[r2SCAN+rVV10] slab model of the monoclinic Hf0.5Zr0.5O2 (011) surface (P21/c, free-standing, 10 cation layers), Hf and Zr in alternate planes, bare (remark: the same calculation in HSE06 missed its lab check; the k-mesh can miss a band edge): bulk-referenced ionization potential (average of the two surfaces) = 6.31 eV
[HSE06 on r2SCAN+rVV10 geometries] Pca2_1 ZrO2 (001) slab in vacuum (6 cation layers), polar axis c, 1×2 cell, with 1 × (O²⁻ added on the positive face and O²⁻ taken off on the negative face) per 53 Å² cell (remark: not checked against measurements; the k-mesh can miss a band edge): ionisation energy of the positively polarised face = 7.67 eV, ionization energy of the negative polar surface = 8.24 eV, Eea (positively polarised face) = 3.20 eV, electron affinity χ of the negatively poled surface = 3.78 eV, calculated electronic band gap (counting any surface states) = 4.5 eV
[r2SCAN+rVV10] freestanding (0001)-oriented film of wurtzite GaN (P63mc, 4 cation layers thick), 2×2 cell, with 3 × (OH⁻ added on the positive face and H⁺ added on the negative face) per 35 Å² cell (remark: not checked against measurements; sensitive to the arrangement of H; the k-mesh can miss a band edge): ionisation energy of the positively polarised face = 5.12 eV, ionization energy of the negative polar surface = 4.43 eV, Eea (positively polarised face) = 2.83 eV, electron affinity χ of the negatively poled surface = 2.13 eV, calculated electronic band gap (counting any surface states) = 2.3 eV
[r2SCAN+rVV10] substrate-free TiO2 film (tetragonal rutile, P42/mnm) with (110) orientation and 4 layers of cations, 2×1 cell, with 1 NH3 taken up on each face per 38 Å² cell (remark: not checked against measurements; sensitive to the arrangement of H; the k-mesh can miss a band edge): ionisation potential averaged over the two faces = 5.82 eV, average electron affinity (EA) of the top and bottom surfaces = 3.36 eV, calculated electronic band gap (counting any surface states) = 2.5 eV
[one-shot HSE06 on r2SCAN+rVV10 orbitals and geometries] slab model of the monoclinic HfO2 (-101) surface (P21/c, free-standing, 8 cation layers), with 3 HCl taken up on each face per 35 Å² cell (remark: not checked against measurements; some molecules are loosely bound and turn easily; sensitive to the arrangement of H; the k-mesh can miss a band edge): ionisation potential averaged over the two faces = 8.64 eV, average electron affinity (EA) of the top and bottom surfaces = 2.85 eV, calculated electronic band gap (counting any surface states) = 5.8 eV
[one-shot HSE06 on r2SCAN+rVV10 orbitals and geometries] a free-standing (100) film of 6 cation layers cut from polar orthorhombic (Pca21) HfO2, polar axis c, 1×2 cell, bare, doped with 2 Al for Hf and 1 O vacancy per 51 Å² cell, dopants in the second cation layer (remark: not checked against measurements; the doped film is only metastable; the k-mesh can miss a band edge): ionization energy of the surface near the dopants = 8.35 eV, IE (face away from the dopants) = 8.42 eV, electron affinity of the surface near the dopants = 3.03 eV, surface electron affinity on the side of the slab furthest from the dopant atoms = 3.10 eV, calculated electronic band gap (counting any surface states) = 5.3 eV
[r2SCAN+rVV10] freestanding (11-20)-oriented film of wurtzite ZnO (P63mc, 10 cation layers thick), bare (remark: not checked against measurements; the k-mesh can miss a band edge): ionisation potential averaged over the two faces = 6.25 eV, average electron affinity (EA) of the top and bottom surfaces = 4.81 eV, calculated electronic band gap (counting any surface states) = 1.4 eV
[r2SCAN+rVV10] isolated slab of 6 cation layers cut parallel to the (100) plane of β-Ga2O3 (space group C2/m), indexed on a 12.2 × 3.0 × 5.8 Å cell, 2×1 cell, with 1 × (O replaced by 2 Cl) on each face per 35 Å² cell (remark: not checked against measurements; the k-mesh can miss a band edge): ionisation potential averaged over the two faces = 8.39 eV, average electron affinity (EA) of the top and bottom surfaces = 6.08 eV, calculated electronic band gap (counting any surface states) = 2.3 eV
[one-shot HSE06 on r2SCAN+rVV10 orbitals and geometries] substrate-free film with 6 layers of cations cut parallel to (001) from a theta-phase Al2O3 crystal (C2/m), indexed on a 11.8 × 2.9 × 5.6 Å cell, 2×1 cell, with 2 × (O replaced by 2 F) on each face per 34 Å² cell (remark: this method missed its lab check; the k-mesh can miss a band edge): bulk-referenced ionization potential (average of the two surfaces) = 10.99 eV
[one-shot HSE06 on r2SCAN+rVV10 orbitals and geometries] a free-standing (0001) film of 5 cation layers cut from wurtzite (P63mc) AlN, bare, faces named by its polarization as cut (remark: not checked against measurements; the film left that phase as it relaxed, and what it became depends on the search; the k-mesh can miss a band edge): ionisation energy of the positively polarised face = 5.98 eV, ionization energy of the negative polar surface = 6.03 eV, Eea (positively polarised face) = 1.10 eV, electron affinity χ of the negatively poled surface = 1.14 eV, calculated electronic band gap (counting any surface states) = 4.9 eV
[one-shot HSE06 on r2SCAN+rVV10 orbitals and geometries] unsupported 6-cation-layer Hf0.5Zr0.5O2 (101) slab cleaved from the tetragonal P42/nmc phase, indexed on a 3.6 × 3.6 × 5.2 Å cell, Hf and Zr in alternate planes, bare, doped with 1 Ti for Hf per 45 Å² cell, dopants in the outermost cation layer (remark: not checked against measurements; the doped film is only metastable; the k-mesh can miss a band edge): ionization energy of the surface near the dopants = 7.66 eV, IE (face away from the dopants) = 7.89 eV, electron affinity of the surface near the dopants = 2.96 eV, surface electron affinity on the side of the slab furthest from the dopant atoms = 3.19 eV, calculated electronic band gap (counting any surface states) = 4.7 eV
[one-shot HSE06 on r2SCAN+rVV10 orbitals and geometries] a free-standing (210) film of 19 cation layers cut from rock salt (Fm-3m) MgO, bare (remark: not checked against measurements; the k-mesh can miss a band edge): ionisation potential averaged over the two faces = 6.41 eV, average electron affinity (EA) of the top and bottom surfaces = 1.63 eV, calculated electronic band gap (counting any surface states) = 4.8 eV
[r2SCAN+rVV10] Pca2_1 Hf0.5Zr0.5O2 (001) slab in vacuum (6 cation layers), polar axis c, Hf and Zr in alternate planes, 1×2 cell, with 2 × (OH⁻ added on the positive face and H⁺ added on the negative face), doped with 2 La for Hf and 1 O vacancy per 53 Å² cell, dopants in the middle layers (remark: not checked against measurements; the doped film is only metastable; sensitive to the arrangement of H; the k-mesh can miss a band edge): ionisation energy of the positively polarised face = 6.77 eV, ionization energy of the negative polar surface = 5.90 eV, Eea (positively polarised face) = 2.69 eV, electron affinity χ of the negatively poled surface = 1.82 eV, calculated electronic band gap (counting any surface states) = 4.1 eV